Computed values

(10-14) NiCl2 with one additional NiCl2 unit, reaction Ni(NMe3)* + NMe3(g) → Ni(NMe3)2* at the added Ni atom (originally bonded to 4 Cl), 1.44 nm² slab cell
functional: rev-vdW-DF2//r2SCAN+rVV10
remark: not checked against measurements
ΔE of ligand uptake: -0.71 eV

bare monoclinic ZrO2(-111), reaction Zr(SCH3)* + CH3SH(g) → Zr(SCH3)2* + H* (on O) at a top Zr atom (originally bonded to 6 O), 1.33 nm² cell
functional: rev-vdW-DF2//r2SCAN+rVV10
remark: not checked against measurements; a state may be metastable
ΔE of ligand uptake: -1.13 eV

six-coordinate site of α-AlF3(01-12), reaction Al(SCH3)2* + F* + CH3SH(g) → Al(SCH3)3* + HF(g) at a top Al atom (originally bonded to 6 F), 1.92 nm² slab cell
functional: r2SCAN+rVV10
remark: not checked against measurements; a state may be metastable
ΔE of ligand uptake: 1.97 eV

AlN(0001) with 75 % F coverage relative to top-layer Al, reaction Al* + F* + HCOOH(g) → Al(HCOO)* + HF(g) at a top Al atom (originally bonded to 3 N and 3 F), 1.33 nm² slab cell
functional: ωB97M-V//r2SCAN+rVV10
remark: not checked against measurements; the polar slab has an unscreened field
ΔE of ligand uptake: -1.53 eV

ZrF4 (amorphous), reaction Zr* + NH3(g) → Zr(NH3)* at a top Zr atom (originally bonded to 6 F), 1.39 nm² slab cell
functional: RPBE//r2SCAN+rVV10
remark: not checked against measurements; one site of one small amorphous model
ΔE of ligand uptake: -0.81 eV

fluorinated α-Al2O3 (0001) surface with an F coverage of 10.2 nm⁻², reaction Al* + F* + HI(g) → AlI* + HF(g) at a top Al atom (originally bonded to 3 F and 3 O), rebuilt surface structure, A_cell = 1.37 nm²
functional: RPBE//r2SCAN+rVV10
remark: not checked against measurements; the surface has many rebuilt forms, and lower ones may exist
ΔE of ligand uptake: 0.11 eV

GaF3(01-12) surface at its five-coordinated site, reaction Ga(CF3COO)2* + F* + CF3COOH(g) → Ga(CF3COO)3* + HF(g) at a top Ga atom (originally bonded to 5 F), 2.01 nm² slab cell
functional: rev-vdW-DF2//r2SCAN+rVV10
remark: not checked against measurements; a state may be metastable
ΔE of ligand uptake: 0.71 eV

sixfold-coordinated site on ScF3(100), reaction Sc(NMe2)2* + F* + HNMe2(g) → Sc(NMe2)3* + HF(g) at a top Sc atom (originally bonded to 6 F), 1.62 nm² slab cell
functional: ωB97M-V//r2SCAN+rVV10
remark: not checked against measurements; a state may be metastable
ΔE of ligand uptake: 2.25 eV

(111) BaF2 surface, reaction Ba* + F* + C2H6(g) → Ba(C2H5)* + HF(g) at a top Ba atom (originally bonded to 7 F), 1.48 nm² slab cell
functional: rev-vdW-DF2//r2SCAN+rVV10
remark: not checked against measurements
ΔE of ligand uptake: 3.22 eV

clean (110) facet of rutile-structured SnO2, reaction Sn(tfac)3* + Htfac(g) → Sn(tfac)4* + H* (on O) (tfac = trifluoroacetylacetonate) at a top Sn atom (originally bonded to 5 O), 1.29 nm² slab cell
functional: ωB97M-V//r2SCAN+rVV10
remark: not checked against measurements; a state may be metastable; crowded by its periodic images; sensitive to the slab's thickness
ΔE of ligand uptake: -1.04 eV

HfF4 (amorphous), reaction Hf(NMe2)2* + F* + Ga(NMe2)3(g) → Hf(NMe2)3* + GaF(NMe2)2(g) at a top Hf atom (originally bonded to 6 F), 1.39 nm² slab cell
functional: r2SCAN+rVV10
remark: not checked against measurements; a state may be metastable; one site of one small amorphous model
ΔE of ligand uptake: 0.33 eV

Ni(111) with an adatom, reaction Ni(HCOO)* + HCOOH(g) → Ni(HCOO)2* + 0.5 H2(g) at the added Ni atom (originally bonded to 3 Ni), 1.30 nm² cell
functional: RPBE//r2SCAN+rVV10
remark: not checked against measurements; a state may be metastable
ΔE of ligand uptake: 0.01 eV